Nb-doped InGaZnO4 (R3m, 4% of Ga sites, 4.9×10²⁰ cm⁻³) (periodically doped crystal, Ga and Zn segregated by layer, neutral dopants in a Cs configuration, cell held at the pristine r2SCAN size and shape, no spin-orbit interaction) was studied in TASK on r2SCAN geometries (remark: not checked against measurements), where its folding-corrected band slope dE/dk at the Fermi surface relative to the undoped band's equals 0.96, its retained spectral weight (unfolded band, Fermi surface) equals 73 %, its Nb contribution to the band at the Fermi level equals 12 % and its Fermi-surface band character from the original atom on the dopant site, before substitution equals 0.7 %.
Within HSE06 ΔSCF on r2SCAN+rVV10 geometries, a surface Hf atom (bonded to 5 O, and to O of the adsorbate; 1.1 Å below the adsorbate-free surface's top heavy atom) beside intact adsorbed EtCOOH on clean m-HfO2(-111) (adsorbed at a surface density of 0.76 × 10¹⁴ per cm²) (remark: its lab check passed, but had no case like this; at best metastable, as a reacted form is lower; a bond of the surface opens; less sure for a transition metal in a compound) is found to have a Hf 4f7/2 CLS relative to the substrate component of -0.08 eV.
An O atom (neighbours Ga at 1.84 Å (which has 4 O), Ga at 1.89 Å (5 O), Ga at 2.22 Å (5 O); 3.43 Å from the defect) at an O vacancy (charge 0; the missing O was bonded to 3 Ga; nearest metals Ga at 1.5 Å, Ga at 1.6 Å, Ga at 2.6 Å, Ga at 3.5 Å and Zn at 3.5 Å) in amorphous In-Ga-Zn-O (In:Ga:Zn = 1:4:1) was studied in r2SCAN with a full core hole (remark: such values missed their lab check; a learned potential made the glass), where its E_onset(with defect) − E_onset(without defect) for the same atom's O K-edge absorption equals -0.66 eV and its defect-induced shift of the same atom's O K-edge absorption centroid equals -0.13 eV.
Within HSE06 ΔSCF on r2SCAN+rVV10 geometries, a surface Mg atom (bonded to 5 O, and to F of the adsorbate; 0.1 Å above the adsorbate-free surface's top heavy atom; one of 4 alike) beside the adsorbed product of the step WF6 → WF5* + F* on bare MgO(100) (coverage 0.71 per nm²) (remark: its lab check passed, but had no case like this; its calibration, in a metal, may not carry over; the product may have lower forms) is found to have a Mg 2p3/2 core-level binding energy (CLBE, from the surface's pre-adsorption vacuum level, aligned to one measured peak) of 53.87 eV.
Within LAK on r2SCAN geometries, an In atom (bonded to 6 O; 3.71 Å from the defect) at an O vacancy (charge +2; the missing O was bonded to 2 Ga and 2 Zn; nearest metals Ga at 1.9 Å, Zn at 2.4 Å, Ga at 2.4 Å, Zn at 2.5 Å and Zn at 3.6 Å) in amorphous In-Ga-Zn-O (In:Ga:Zn = 2:1:3) (remark: such values missed their lab check, which had only other elements; a learned potential made the glass; includes a lasting rearrangement of the glass) is found to have a ¹¹⁵In quadrupolar coupling constant C_Q of -184 MHz.
Within r2SCAN with a full core hole, an O atom (neighbours Ga at 1.86 Å (which has 4 O), In at 2.18 Å (6 O), In at 2.18 Å (6 O)) in amorphous In-Ga-Zn oxide (In:Ga:Zn = 4:2:3) (defect-free, quenched sample 5, 1 eV broadening, energy scale calibrated to ZnO's measured peak) (remark: not checked against measurements; a learned potential made the glass) is found to have an oxygen K-edge photoabsorption cross section at peak 1 of 3 of 1.10 Mb, an O K-edge absorption cross section at the 2nd of 3 peaks of 0.83 Mb and an O K-edge XANES intensity at the top of peak 3 of 3 (as a cross section) of 0.73 Mb.
the reaction Ru(cod)(CO)3* → Ru(cod)(CO)2* + CO* on Ru(0001) precovered with 7.5 CO per nm² (1.59 nm² cell, cod: 1,5-cyclooctadiene) was studied in optB88-vdW//rev-vdW-DF2 (remark: the same calculation in rev-vdW-DF2 missed its lab check on clean surfaces' barriers; a ligand is bound by another atom than usual; the top lies below the separated reactants or products), where its reaction barrier measured from the adsorbed reactant equals -0.01 eV.
The reaction O-VO(OiPr)2* + H2O → O-VO(OH)(OiPr)* + iPrOH (co-reactant's ligand exchange; following O-H* + VO(OiPr)3 → O-VO(OiPr)2* + iPrOH; the grafted V is bonded to one O of the surface) on α-cristobalite SiO2(101) with 4.9 single silanols per nm² (1.63 nm² cell) was studied in transition-state theory on RPBE//r2SCAN+rVV10 (remark: r2SCAN+rVV10 missed its lab check on barriers; the reference surface relaxed to a lower form), where its log10 of the gas-surface reaction rate in s⁻¹ per free site at a reactant gas pressure of 1 Torr and 100 °C equals -9.5, its log10 of the gas-surface reaction rate in s⁻¹ per free site at a reactant gas pressure of 1 Torr and 200 °C equals -7.4, its log10 of the gas-surface reaction rate in s⁻¹ per free site at a reactant gas pressure of 1 Torr and 300 °C equals -6.0, its log10 of the gas-surface reaction rate in s⁻¹ per free site at a reactant gas pressure of 1 Torr and 400 °C equals -5.0, its log10 k (s⁻¹) for barrier crossing from the adsorbed state, 100 °C equals -2.4 and its log10 k (s⁻¹) for barrier crossing from the adsorbed state, 200 °C equals 0.5.
Mg on Si's site at the C core of the basal 90° Shockley partial in SiC (space group P63mc) (4H polytype, Burgers vector 1/3⟨1-100⟩, line along ⟨11-20⟩, glide plane (0001), core structure: glide set, with the double-period reconstruction, one defect per 12.3 Å of line) was studied in HSE06 on r2SCAN geometries (remark: not checked against measurements), where its thermodynamically stable defect charge state at the core, midgap Fermi level equals -1 e, its stable q (bulk site, EF − EV = Eg/2) equals -2 e, its Fermi level above the bulk VBM at which the defect at the core changes between charge states 0 and -1 equals 1.24 eV, its Fermi level above the bulk VBM at which the defect at the core changes between charge states -1 and -2 equals 1.63 eV, its charge transition level ε(+1/0) in the bulk, relative to the VBM equals 0.32 eV and its charge transition level ε(0/-1) in the bulk, relative to the VBM equals 0.68 eV.
Within LAK ΔSCF on r2SCAN geometries, a Ga atom (neighbours O at 1.84, 1.90 and 1.94 Å; H at 1.56 Å; nearest metal Ga at 2.98 Å; 1.56 Å from the defect) at an O vacancy holding one H (charge +1; as H on metal; the missing O was bonded to 3 Ga; nearest metals Ga at 1.6 Å, Ga at 2.7 Å, Ga at 3.2 Å, Ga at 3.4 Å and Zn at 3.4 Å) in non-crystalline Ga-Zn oxide of metal composition Ga:Zn = 2:1 (remark: not checked against measurements; a learned potential made the glass; without the cell's charged background, about 0.2 eV higher per unit of positive charge) is found to have a ΔEB(Ga 2p) with respect to the pristine-film Ga average of -0.07 eV.
Within RPBE//rev-vdW-DF2, the reaction MoO2(acac)2* → MoO2(CH3C(O)CC(CH3)O)(acac)* + H* on Mo(110) precovered with 14.3 Zn per nm² (1.75 nm² cell, acac: acetylacetonate) (remark: the reactant is unbound in this method, so this means little) is found to have a reaction barrier measured from the adsorbed reactant of 2.27 eV.
An O atom (bonded to 2 Ga and 2 Zn; 2.94 Å from the defect) at interstitial H (charge +1; as a hydroxyl; nearest metals Zn at 2.5 Å, Zn at 2.5 Å, Ga at 2.7 Å, Zn at 2.9 Å and Zn at 3.3 Å) in non-crystalline Ga-Zn oxide of metal composition Ga:Zn = 1:5 was studied in HSE06 on r2SCAN geometries (remark: such values missed their lab check; a learned potential made the glass; the sign means little, as η is near 1), where its C_Q (e²qQ/h) of ¹⁷O equals 2.77 MHz.
Within DFT (r2SCAN), an H atom (of a hydroxyl; nearest O at 0.976 and 1.85 Å; its O has Zn at 1.96 Å (which has 4 O), Zn at 2.00 Å (4 O), Zn at 2.21 Å (5 O)) at interstitial H (charge -1; as a hydroxyl; nearest metals Zn at 2.3 Å, Zn at 2.5 Å, Zn at 2.5 Å, Zn at 2.5 Å and In at 2.8 Å) in non-crystalline In-Zn oxide of metal composition In:Zn = 1:5 (remark: such values missed their lab check, which had only other elements; a learned potential made the glass; it may ionize in a larger cell; metals trap two of the electrons, and in HSE06 such forms are almost never as stable as charge +1; includes a lasting rearrangement of the glass) is found to have a ²H NMR quadrupolar coupling parameter C_Q of 0.258 MHz and a η (EFG) of 0.05.
interstitial In in amorphous WO3 (charge q = +3, EF − E_VBM = Eg/2, mean of the per-cell minimum-energy sites) was studied in r2SCAN+rVV10 on r2SCAN geometries (remark: not checked against measurements; a learned potential made the glass; the glass settled further in some cells), where its E_sol (ref. bulk In) equals -5.10 eV and its E_sol (ref. free In atom) equals -7.74 eV.
the gas-phase dissociative electron attachment e⁻ + ZrCl4(NCMe) → ZrCl4⁻ + MeCN (NCMe: acetonitrile) was studied in CCSD(T)//ωB97X-D3(BJ) (remark: not checked against measurements), where its 0 K thermochemical limit for the reaction equals -0.85 eV.
Within RPBE, a 5-atom Mn cluster on bare WC(0001), ending in W (lowest form found, unreacted with the surface) (remark: the same calculation in r2SCAN+rVV10 missed its lab check) is found to have an energy released per atom when isolated adatoms aggregate into the cluster (positive if exothermic) of 0.37 eV, a single-atom removal energy, referenced to an isolated adatom on the surface of 0.63 eV, a binding energy per atom relative to free atoms (positive = bound) of 2.93 eV and an energy to split into supported clusters of 3 and 2 atoms of 0.72 eV.